RbPb2Cl5 [P21/c], on the r2SCAN+rVV10 structure by PBE0 -> theoretical VBM–CBM gap 5.29 eV [experiment: band gap 4.83 eV (monoclinic)]
Cr₂Sr₃O₈ [R3̄m] by r2SCANh -> theoretical minimum direct band gap 1.55 eV
CrPbO₄ [P2₁/c] by SCAN -> elastic stiffness constant C33 74.8 GPa, elastic stiffness constant C44 26.9 GPa, elastic stiffness constant C66 17.3 GPa
2H-MoSe₂ [P6₃/mmc] by DFT-HSE06 -> theoretical minimum direct band gap 1.94 eV [experiment: smallest direct gap 1.55 eV (single crystal, 300 K, A exciton transition energy, exciton binding not added, piezoreflectance)]